Crystal	System	Method	Remark	Result
OH-terminated amorphous SiO2 (4.1 OH nm⁻²)	C atom (in C9H24HfN3; bonded to 2 H, N and C; one of 3 alike) of the adsorbed product of the step O-H* + Hf(NEtMe)4 → O-Hf(NEtMe)3* + HNEtMe, adsorbate coverage of 0.69 per nm²	HSE06 ΔSCF on r²SCAN+rVV10 geometries	not checked against measurements; one small patch, and a learned potential made the glass; the surface is metastable, as it has a lower form; the product may have lower forms	C 1s CLS relative to C bonded to 2 H, one N and one C in an isolated Hf(NEtMe)4 molecule 0.31 eV
bare Ru(0001)	C atom (in C2H5S; bonded to 3 H and C) of the adsorbed product of the step EtSH → SEt* + H* (EtSH dissociates at a bond to H), coverage 0.99 per nm²	RPBE ΔSCF on r²SCAN+rVV10 geometries	not checked against measurements; the product may have lower forms	core-level C 1s binding-energy shift (relative to C bonded to 3 H and C in gaseous EtSH, after adding the adsorbate-free surface's work function) -0.97 eV